First-principles data

1. alpha-quartz silica (P3_221), Ir_i defect, charge +1, spin 1, about C2 symmetry, nucleus: O with 2 Si at 1.63 Å, 2.67 Å from the atom with the most spin, mean of 2 alike: DD-PBE0 on HSE06 geometries isotropic ¹⁷O hyperfine coupling a -19.0 MHz, axial ¹⁷O hyperfine coupling b (A∥ = a + 2b) -4.14 MHz, quadrupole coupling eQVzz/h of ¹⁷O -5.50 MHz, net spin on the atom (in its Voronoi cell) 0.060 electrons
2. monoclinic hafnium oxide, W_Hf defect, charge -2, spin 1, about C1 symmetry, nucleus: O with 3 Hf at 2.14 to 2.20 Å and 1 W at 2.36 Å, 2.36 Å from the atom with the most spin: PBEsol on HSE06 geometries (remark: this charge is never the stable one) isotropic ¹⁷O hyperfine coupling a -6.57 MHz, axial ¹⁷O hyperfine coupling b (A∥ = a + 2b) -1.49 MHz, quadrupole coupling eQVzz/h of ¹⁷O -0.70 MHz, net spin on the atom (in its Voronoi cell) 0.060 electrons
3. alpha-alumina, O_i defect, charge -1, spin 1/2, about C2 symmetry, nucleus: O with 3 Al at 1.84 to 1.99 Å and 1 O at 1.86 Å, part of the defect and with the most spin, mean of 2 alike: PBEsol on HSE06 geometries (remark: this charge is never the stable one) isotropic ¹⁷O hyperfine coupling a -44.8 MHz, axial ¹⁷O hyperfine coupling b (A∥ = a + 2b) -77.2 MHz, quadrupole coupling eQVzz/h of ¹⁷O -5.22 MHz, net spin on the atom (in its Voronoi cell) 0.443 electrons